Calculated properties

We ran DFT-HSE06 on AgGa2Si2AsP4 (C2) and found that its lattice contribution to the a-axis thermal conductivity at 300 K (HSE06 + BTE) is 12.41 W/mK, its lattice thermal conductivity along the b axis at 300 K from the Boltzmann transport equation with HSE06 is 11.86 W/mK, its HSE06 lattice thermal conductivity κ<sub>lat</sub> in the c direction at 300 K from the phonon Boltzmann equation is 11.91 W/mK, its phonon MFP at 50% of cumulative κ<sub>L</sub> at 300 K from the HSE06 Boltzmann transport equation is 350.8 nm, its mean phonon thermal conductivity κ<sub>ph</sub> at 300 K for isotopically pure material (Boltzmann transport, HSE06) is 12.18 W/mK and its fraction of the scattering of heat-carrying phonons arising from four-phonon (4ph) processes in an HSE06 Boltzmann transport calculation at 300 K is 5.7 %.